* barium platinum gallium arsenide Ba2Pt6GaAs in R-3m: DFT-PBEsol enthalpy of formation -0.64 eV per atom
* niobium cobalt silicide Nb2CoSi2 in C2/m, (010)-oriented surface, 7.3 Å film: DFT-HSE06 (remark: doubtful: it includes the strain energy of another functional's geometry) surface energy 3.03 J m-2
* Hf5CN4 in C2/m: DFT-r2SCAN cell parameter a 10.67 Å, unit-cell edge length b 3.217 Å, c 7.886 Å, density 13.54 g/cc, mean nearest-neighbour (NN) spacing 2.244 Å, ∠(a, c) of the conventional cell 119.5 degrees
* copper silver titanium telluride Cu2Ag2TiTe4 in C2: DFT-HSE06 theoretical electronic band gap 1.58 eV